Calculated properties

hexagonal V₂S₃Se (P-6m2, no. 187), -1.5% equibiaxial strain in (0001); DFT (LDA); N(E) within ~0.4 eV of EF: 0.732 states/eV per atom; spin polarization near EF: -5.31 %; largest local spin magnetic moment μ_spin: 0.469 μB
monoclinic TiHf₂N₃ (C2/m, no. 12), C2/m ordered phase; rVV10; N(E) within ~0.4 eV of EF: 0.372 states/eV per atom
PbGe5 (C2/m), +3% uniaxial strain along [100], other dimensions held; WC; N(E) within ~0.4 eV of EF: 0.207 states/eV per atom; tension-positive uniaxial stress: 2.736 GPa
rhombohedral AuPt (R-3m, no. 166); DFT-PBEsol; N(E) within ~0.4 eV of EF: 0.641 states/eV per atom
tetragonal lithium gallium ditelluride (P4/mmm, no. 123); DFT (LDA); N(E) within ~0.4 eV of EF: 0.383 states/eV per atom
monoclinic CuAgSr₄O₈ (C2/m, no. 12), -1.5% equibiaxial strain in (001); vdW-DF-C09 (remark: doubtful); N(E) within ~0.4 eV of EF: 0.356 states/eV per atom
La3MnBr3 (Pm-3m), no spin; DFT-PBEsol; N(E) within ~0.4 eV of EF: 0.871 states/eV per atom; energy difference ΔE with respect to the ferromagnetically initialised state: 202.8 meV per Mn atom
orthorhombic AuAsS (Pnma, no. 62); DFT-r2SCAN; N(E) within ~0.4 eV of EF: 0.167 states/eV per atom
orthorhombic Nb₃HfO₈ (Immm, no. 71), -3% biaxial (001) strain at constant perpendicular cell length; DFT-PBE; N(E) within ~0.4 eV of EF: 0.469 states/eV per atom; strain energy: 42.70 meV/atom; mean in-plane normal stress in the tension-positive convention: -20.09 GPa
Sb (Pm-3m); DFT-r2SCAN (remark: doubtful); N(E) within ~0.4 eV of EF: 0.472 states/eV per atom
trigonal Al₃In₃N₄P₂ (P3m1, no. 156); PBE+D3(BJ); N(E) within ~0.4 eV of EF: 0.203 states/eV per atom
hexagonal MoZrNb₂Ta₂N₆ (P-6, no. 174), lattice parameters set to Ta₂Nb₂VMoN₆ values; TPSS; N(E) within ~0.4 eV of EF: 0.119 states/eV per atom
trigonal MoReTi₂S₈ (P3m1, no. 156); PBE+D3(BJ); N(E) within ~0.4 eV of EF: 0.336 states/eV per atom; largest local spin magnetic moment μ_spin: 0.417 μB
monoclinic CoFeLa₂O₆ (C2/m, no. 12); LAK; N(E) within ~0.4 eV of EF: 0.081 states/eV per atom; spin polarization near EF: 51.38 %; largest local spin magnetic moment μ_spin: 4.013 μB
monoclinic Sn₄S₅Te₃ (Cm, no. 8); PBE+SOC; N(E) within ~0.4 eV of EF: 0.249 states/eV per atom
rhombohedral GaB₁₂C₂ (R-3m, no. 166); DFT-r2SCAN (remark: doubtful: the average over energy may be far from the value at the Fermi level itself, and can even change the other way); N(E) within ~0.4 eV of EF: 0.122 states/eV per atom
hexagonal W₃NbS₈ (P-6m2, no. 187); DFT (LDA) (remark: doubtful: the average over energy may be far from the value at the Fermi level itself, and can even change the other way); N(E) within ~0.4 eV of EF: 0.189 states/eV per atom
Ta7NbC8 (C2/m), +2% biaxial strain in the (001) plane; DFT-PBEsol; N(E) within ~0.4 eV of EF: 0.331 states/eV per atom
trigonal MoTaHfC₃ (P-3m1, no. 164), under 5 GPa; DFT-r2SCAN; N(E) within ~0.4 eV of EF: 0.330 states/eV per atom
tetragonal NaInO (P4/mmm, no. 123); DFT-PBEsol; N(E) within ~0.4 eV of EF: 0.228 states/eV per atom; maximum phonon frequency at Γ (simulation cell): 323.1 cm-1
orthorhombic NiWSi (Amm2, no. 38), under 3 GPa; DFT-PBEsol; N(E) within ~0.4 eV of EF: 0.586 states/eV per atom
tetragonal Sn₅Li₂ (P4/mbm, no. 127); DFT-PBE (remark: doubtful: the k-mesh, or the interpolation on it, may be too coarse); N(E) within ~0.4 eV of EF: 0.341 states/eV per atom
trigonal Ga₂Na₂Se₃Te (P3m1, no. 156), lattice parameters set to In₂Ga₂Se₃Te values; PBEsol+D3(BJ); N(E) within ~0.4 eV of EF: 0.604 states/eV per atom
TiRuSi (Pnma); DFT-PBE; N(E) within ~0.4 eV of EF: 0.584 states/eV per atom